## Au (Im-3m, cubic)
rMS-RPBEl results
density of states within about 0.4 eV of the Fermi level: 0.278 states/eV per atom

## Rh4NiPtAl6 (I4/mmm, tetragonal)
LDA results
density of states within about 0.4 eV of the Fermi level: 0.401 states/eV per atom

## Zr8AgAuIn2 (C2/m, monoclinic)
r2SCAN results
density of states within about 0.4 eV of the Fermi level: 0.862 states/eV per atom
highest zone-centre vibration of the computed cell: 215.4 cm⁻¹
energy of mixing from Zr4AgIn and Zr4AuIn in the Cmmm structure: 0.487 meV/atom

## LaNi2P2 (I4/mmm, tetragonal)
AM05+U results
density of states within about 0.4 eV of the Fermi level: 0.430 states/eV per atom

## HfSnTe4 (P-1)
HSE06+D3(BJ) results
density of states within about 0.4 eV of the Fermi level: 0.321 states/eV per atom

## NiPd3Si8 (Pm-3m, cubic)
r2SCAN results
remark: doubtful
density of states within about 0.4 eV of the Fermi level: 0.291 states/eV per atom
energy of mixing from NiSi2 and PdSi2 in the Fm-3m structure: 10.12 meV/atom

## Sc3Co6In2Ga (C2/m, monoclinic)
LDA (VWN) results
density of states within about 0.4 eV of the Fermi level: 0.512 states/eV per atom

## Ti2CuAg3 (P-6m2, hexagonal)
r2SCAN results
density of states within about 0.4 eV of the Fermi level: 0.727 states/eV per atom
highest zone-centre vibration of the computed cell: 221.7 cm⁻¹
energy of mixing from TiCu2 and TiAg2 in the P6/mmm structure: 37.56 meV/atom

## ZrNiB4 (Cmmm, orthorhombic)
r2SCAN results
density of states within about 0.4 eV of the Fermi level: 0.295 states/eV per atom

## Zn6Se2Te3S (C2, monoclinic)
r2SCAN results
density of states within about 0.4 eV of the Fermi level: 0.186 states/eV per atom

## Ta2Nb3W (Cm)
optB88-vdW results
density of states within about 0.4 eV of the Fermi level: 1.196 states/eV per atom

## CGe3Si8 (P3m1, trigonal)
PBEsol results
density of states within about 0.4 eV of the Fermi level: 0.090 states/eV per atom
shear modulus (Hill average): 56.41 GPa
Young's modulus (Hill average): 140.6 GPa
elastic constant C11: 163.6 GPa
elastic constant C12: 58.91 GPa
elastic constant C13: 45.01 GPa

## HfMoGe (Pnma, orthorhombic)
TM results
density of states within about 0.4 eV of the Fermi level: 0.452 states/eV per atom

## rock-salt InTe
SCAN results
density of states within about 0.4 eV of the Fermi level: 0.396 states/eV per atom

## LuScAl4S8 (C2/m, monoclinic), lattice parameters set to LuScIn4S8 values
HSE06 results
density of states within about 0.4 eV of the Fermi level: 0.304 states/eV per atom

## CaPd3Au2 (Cmmm)
PBEsol results
density of states within about 0.4 eV of the Fermi level: 0.569 states/eV per atom

## La2PdSn (P4/mmm, tetragonal)
HSE06 results
density of states within about 0.4 eV of the Fermi level: 0.633 states/eV per atom

## L11 CuNi (R-3m, rhombohedral)
r2SCAN results
remark: doubtful
density of states within about 0.4 eV of the Fermi level: 0.957 states/eV per atom
spin polarisation near the Fermi level: -38.18 %
largest spin moment on one atom: 0.307 μB

## Ta5VN6 (P-6)
r²SCAN+SOC results
remark: doubtful
density of states within about 0.4 eV of the Fermi level: 0.141 states/eV per atom

## Ta2MoCN2 (Ama2, orthorhombic)
AM05 results
density of states within about 0.4 eV of the Fermi level: 0.218 states/eV per atom

## WV2C2Si (P63/mmc, hexagonal), lattice parameters set to WTi2C2Si values
r2SCAN results
density of states within about 0.4 eV of the Fermi level: 0.821 states/eV per atom

## Y2CuAgC (P4/mmm)
PBEsol results
density of states within about 0.4 eV of the Fermi level: 0.684 states/eV per atom

## YLu3Zr2P6 (Amm2), +1.5% biaxial strain in the (010) plane, other dimensions held
PBEsol results
density of states within about 0.4 eV of the Fermi level: 0.271 states/eV per atom
energy relative to the unstrained cell: 8.040 meV/atom
mean in-plane stress, positive in tension: 4.196 GPa

## Y2ZnIn (I4/mmm, tetragonal)
BEEF-vdW results
density of states within about 0.4 eV of the Fermi level: 0.711 states/eV per atom